{"formula": "diamond cubic Si", "sg": "Fd-3m", "case": "Se on Si's site next to Se on Si's site, charge +2, atom: Se with 3 Si at 2.39 to 2.40 Å, part of the defect", "xc": "PBEsol ΔSCF on r²SCAN geometries", "remark": "such values missed their lab check, which had only other elements; one k-point can split like atoms by about 0.3 eV; less sure, as charge may have moved towards the hole", "Se 3d core-level binding energy shift relative to substitutional Se on the Si site in charge state 0 [eV]": 0.41}
{"formula": "w-GaN with 6.25% Si and 2.08% compensating vacancies on the cation sublattice", "case": "stress-free, one quasi-random Ga44Si3N48 cell, uniform polarization reversal through the layered hexagonal structure", "xc": "DFT-LDA", "remark": "not checked against measurements", "ΔEsw (switching barrier) [meV per formula unit]": 452.5, "energy of the switched state relative to the initial state, with the dopant sites unchanged [meV per formula unit]": 0.0, "ferroelectric polarization Ps along c, half of the total reversal 2P_s [μC/cm2]": 138.4}
{"formula": "D0c AlPt3", "case": "r2SCAN structure", "xc": "r²SCAN+SOC", "remark": "the lattice has imaginary phonons at 295 K in one or more functionals", "ballistic-limit conductance per cross-sectional area, current crossing the (001) plane [×10¹⁵ S/m²]": 0.482, "ballistic-limit conductance per cross-sectional area, current crossing the (100) plane [×10¹⁵ S/m²]": 0.556, "ballistic-limit conductance per cross-sectional area, current crossing the (110) plane [×10¹⁵ S/m²]": 0.590, "ballistic-limit conductance per cross-sectional area, current crossing the (101) plane [×10¹⁵ S/m²]": 0.550, "ballistic-limit conductance per cross-sectional area, current crossing the (111) plane [×10¹⁵ S/m²]": 0.575}
{"formula": "the reaction cyclo[C(CH3)N(CH3)SiN(CH3)]* → SiN(C(CH3)(NCH3))(CH3)* on Ir(111)", "xc": "harmonic transition-state theory on rev-vdW-DF2", "remark": "this method missed its lab check on barriers", "log10 of the forward rate constant in s⁻¹ at 200 °C": 6.8, "log10 of the forward rate constant in s⁻¹ at 300 °C": 7.9, "log10 of the forward rate constant in s⁻¹ at 400 °C": 8.6, "log10 of the reverse rate constant in s⁻¹ at 300 °C": 6.4}